| compound | symmetry | system | theory | remark | result |
|---|---|---|---|---|---|
| CaMgAl₄ | F4̄3m | - | SOGGA | - | average DOS within approximately ±0.4 eV of the Fermi level 0.536 states/eV per atom |
| ScFe₆Ge₄ | R3̄m | - | GGA-PBEsol | not the ground state | average DOS within approximately ±0.4 eV of the Fermi level 0.999 states/eV per atom; spin polarisation near the Fermi level -39.12 %; Voigt–Reuss–Hill shear modulus 77.04 GPa; E_Hill 199.4 GPa; stiffness matrix element C11 300.9 GPa; stiffness matrix element C12 118.1 GPa |
| TiNbPd₂Si₂ | Pmn2₁ | As on the Si site (As_Si) (next to 2 Nb, 4 Pd and 3 Ti), 12.5% As doping | GGA-PBEsol | doubtful: the average over energy may be far from the value at the Fermi level itself, and can even change the other way | average DOS within approximately ±0.4 eV of the Fermi level 0.583 states/eV per atom |
| Ca₈Ir₈SO₂₇ | C2 | - | HSE | - | average DOS within approximately ±0.4 eV of the Fermi level 0.399 states/eV per atom |
| Ta₂PdS₆ | C2/m | W on the Ta site (W_Ta), sublattice concentration 1/6 | rVV10 | - | average DOS within approximately ±0.4 eV of the Fermi level 0.180 states/eV per atom |
| CoAl₃ | Cmcm | neutral Al antisite on the Co site (Al_Co), 24-atom host supercell | MS1 | - | average DOS within approximately ±0.4 eV of the Fermi level 0.331 states/eV per atom |
| LaPt₄Zn | F4̄3m | neutral N interstitial defect (Nᵢ), 24-atom host supercell | GGA-PBEsol | - | average DOS within approximately ±0.4 eV of the Fermi level 0.426 states/eV per atom |
| C14 TiZn₂ | - | Ni on the Zn site (Ni_Zn) (12-fold site), sublattice concentration 1/24 | HSE | - | average DOS within approximately ±0.4 eV of the Fermi level 0.361 states/eV per atom; spin polarisation near the Fermi level -4.34 %; M_tot per cell 18.57 μ_B; maximum spin magnetic moment on a single atom 1.345 μ_B |
| Cr₃Al | Pm3̄n | - | GGA-PBEsol | - | average DOS within approximately ±0.4 eV of the Fermi level 0.651 states/eV per atom |
| Ca₅Ge₃H | I4/mcm | neutral Ge vacancy defect (v_Ge) (9-fold site), 36-atom host supercell | LDA | - | average DOS within approximately ±0.4 eV of the Fermi level 0.427 states/eV per atom |
| SrAgIn₂ | Cmcm | neutral Sr vacancy defect (v_Sr), 32-atom host supercell | optPBE-vdW | - | average DOS within approximately ±0.4 eV of the Fermi level 0.436 states/eV per atom |
| LaScGa₂ | P4/mmm | Li on the Ga site (Li_Ga), 12.5% Li doping | optPBE-vdW | - | average DOS within approximately ±0.4 eV of the Fermi level 0.676 states/eV per atom |
| CoCuAl₄ | P3m1 | - | HSE | - | average DOS within approximately ±0.4 eV of the Fermi level 0.328 states/eV per atom; spin polarisation near the Fermi level -13.36 %; maximum spin magnetic moment on a single atom 1.831 μ_B |
| MgLa₂Zn₃ | P4/mmm | - | vdW-DF3-opt2 | - | average DOS within approximately ±0.4 eV of the Fermi level 0.779 states/eV per atom |
| La₂PdZnAs₂O₂ | P4̄m2 | neutral Pd antisite on the As site (Pd_As), 32-atom host supercell | HSE | - | average DOS within approximately ±0.4 eV of the Fermi level 0.277 states/eV per atom |
| MgZr₂Al | P4/mmm | neutral Al vacancy defect (v_Al), 36-atom host supercell | GGA-PBEsol | - | average DOS within approximately ±0.4 eV of the Fermi level 0.862 states/eV per atom |
| La₂Pt₄Ga₃Al | P4̄m2 | neutral Pt vacancy defect (v_Pt) (site 2 of 3), 30-atom host supercell | WC | - | average DOS within approximately ±0.4 eV of the Fermi level 0.641 states/eV per atom |
| Mo₂V₂S₃Te₅ | P3m1 | neutral S vacancy defect (Va_S) (site 2 of 3), 36-atom host supercell | rVV10 | - | average DOS within approximately ±0.4 eV of the Fermi level 0.382 states/eV per atom; spin polarisation near the Fermi level 8.83 %; M_tot per cell 7.046 μ_B; maximum spin magnetic moment on a single atom 1.328 μ_B |
| Au₃Ag₄In₅ | Cm | Cd on the In site (Cd_In) (next to 4 Ag, 2 Au and 3 In), sublattice concentration 1/15 | HISS | - | average DOS within approximately ±0.4 eV of the Fermi level 0.219 states/eV per atom |
| Sc3ZrSn2N2 | P3m1 | neutral Sn vacancy (next to 3 Sc, 6 Sn and 3 Zr), 32-atom cell | LDA | - | average DOS within approximately ±0.4 eV of the Fermi level 0.461 states/eV per atom |
| Cu₃AsS₄ | P4̄3m | Bi on the As site (Bi_As), sublattice concentration 1/4 | HSEsol | - | average DOS within approximately ±0.4 eV of the Fermi level 0.241 states/eV per atom |
| Si₄GeSn₃ | Pmm2 | - | vdW-DF3-opt1 | - | average DOS within approximately ±0.4 eV of the Fermi level 0.085 states/eV per atom |
| A15 Nb3Al | Pm-3n | Ru substituting for Nb, 1 in 24 | r²SCAN | - | average DOS within approximately ±0.4 eV of the Fermi level 1.097 states/eV per atom |
| In₄Ga₃AlSe₈ | P4̄2m | neutral Se vacancy defect (v_Se) (next to 1 Al and 1 Ga), 32-atom host supercell | GGA-PBEsol | - | average DOS within approximately ±0.4 eV of the Fermi level 0.144 states/eV per atom |